- BAlN₂ (space group P4̄m2): revTPSS (remark: doubtful) harmonic mean of the directional hole effective masses 0.694 m_e
- ScGe2SbTe5 (space group P3m1): r2SCAN+rVV10 harmonic mean of the directional hole effective masses 0.113 m_e
- BaCu2PI (space group I4mm): PW91 (remark: doubtful: the gap is so narrow that the bands may be inverted) harmonic mean of the directional hole effective masses 0.458 m_e
- CaTiO2Se (space group P4/mmm): DFT (PBE) (remark: doubtful) harmonic mean of the directional hole effective masses 1.543 m_e
- PbSiF₆ (space group R3̄), biaxial ε∥ = -1%, (101̄0) plane: DFT (PBEsol) (remark: doubtful) harmonic mean of the directional hole effective masses 4.149 m_e
- α-PbF₂ (space group Pnma), biaxial ε∥ = +1%, (010) plane: DFT (PBEsol) (remark: doubtful) harmonic mean of the directional hole effective masses 1.642 m_e
- Ga2Al3N5 (space group R3m), +3% shear strain between [11-20] and [1-100]: DFT (PBEsol) harmonic mean of the directional hole effective masses 0.579 m_e, strain energy per atom 4.058 meV atom⁻¹, shear stress σs 4.000 GPa
- AlGa₂LuO₆ (space group R3), with the lattice vectors of ScGa₂AlO₆: DFT (r2SCAN) harmonic mean of the directional hole effective masses 2.094 m_e
- GaIn₃Se₂S₂ (space group P3m1), biaxial ε∥ = -1%, (0001) plane: PBE+D3(BJ) harmonic mean of the directional hole effective masses 0.235 m_e, strain energy per atom 1.616 meV atom⁻¹, ⟨σ∥⟩ (tension positive) -0.938 GPa
- pre-perovskite PbTiO3 (space group I4/m), +1% biaxial strain in the (110) plane: DFT (PBEsol) harmonic mean of the directional hole effective masses 1.113 m_e, strain energy per atom 1.341 meV atom⁻¹, ⟨σ∥⟩ (tension positive) 1.728 GPa
- Zr₂PbBaO₆ (space group P4/mmm), uniaxial ε_[110] = -4.5%, ε⊥ = 0: DFT-LDA (remark: doubtful) harmonic mean of the directional hole effective masses 1.408 m_e, strain energy per atom 29.93 meV atom⁻¹
- SnF₄ (space group I4/mmm): SCAN harmonic mean of the directional hole effective masses 3.070 m_e
- Sc₃InN₄ (space group Pm), with the lattice vectors of InGa₃N₄: SCAN (remark: doubtful) harmonic mean of the directional hole effective masses 2.026 m_e
- Sn₂ZnMgO₆ (space group R3), biaxial ε∥ = -0.75%, (0001) plane: DFT (PBEsol) harmonic mean of the directional hole effective masses 1.940 m_e, strain energy per atom 1.397 meV atom⁻¹, ⟨σ∥⟩ (tension positive) -2.682 GPa
- TaNO (space group C2/m): DFT (PBEsol) harmonic mean of the directional hole effective masses 1.080 m_e
- GaB₄P₅ (space group Cm), [001]–[010] shear strain: +1.2%: DFT (PBE) (remark: doubtful) harmonic mean of the directional hole effective masses 0.315 m_e